DFT results

Compound & Functional & Volumetric mass density [g cm⁻³] & Energy relative to competing phases [meV atom⁻¹] & Cohesive energy [eV per atom] \\
\hline
MgSr$_2$Ge$_2$O$_7$ melilite & DFT (r2SCAN) & 4.27 & -10 & 5.36 \\